First-principles data

As4In8N2PSb (space group P1); GGA-PBE; density of states within about 0.4 eV of the Fermi level: 0.163 states/eV per atom
CuNi (space group P4/mmm); GGA-PBE (remark: doubtful: it includes the strain energy of another functional's geometry); formation energy: 0.03 eV/atom
BaCl6Sr2 (space group P-6); PBE+D4; volume: 26.9 Å³/atom
Ga2InN3 (space group P21/m); GGA-PBEsol; volume: 12.5 Å³/atom
HfS6Sn2 (space group C2/m); PBE+D3(BJ); electron effective mass: 0.71 m_e
In3Ru (space group P4_2/mnm); HSEsol; calculated band gap: 0.62 eV
inverse spinel dimagnesium titanate (space group Imma), neutral Mg on the Ti site, 28-atom cell; SCAN; net spin moment of the cell: 2 μB; largest spin moment on one atom: 0.307 μB
yttrium monoaluminate (YAlO3) (space group R3); HSE06@PBE; calculated widest gap near the Fermi level: 5.870 eV; calculated gap between filled and empty levels: 5.870 eV
AlGaPSb (space group R3m); GGA-PBE (remark: doubtful: it includes the strain energy of another functional's geometry); formation energy: -0.23 eV/atom
barium sulphide (BaS) (space group P6_3/mmc), (11-20) surface plane, 8.7 Å film; HSE06@PBE; ionization potential: 4.80 eV [measured: BaS (cubic, Fm-3m): ionisation energy = 4.9 eV (298 K, photoelectric threshold)]
δ′-Al3Li (space group Pm-3m); r²SCAN; density of states within about 0.2 eV of the Fermi level: 0.292 states/eV per atom; mean Fermi velocity: 12.58 10⁵ m/s
AlBNP (11-20) (space group P3m1), 6.3 Å film; GGA-PBE; surface energy: 1.23 J/m2
elemental silicon-II; LDA; density of states within about 0.4 eV of the Fermi level: 0.388 states/eV per atom
BiInLiSb7Te14 (space group Pm); MACE-MPA-0+D3(BJ) (machine-learned potential); formation energy: -0.22 eV/atom
Ge3SeSn2Te4 (010) (space group Cm), 6.3 Å film; GGA-PBEsol; mean distance to the nearest neighbour: 2.707 Å
awaruite (FeNi3), (111) surface plane, 10.2 Å film; LDA; magnetic moment: 1.22 μB/atom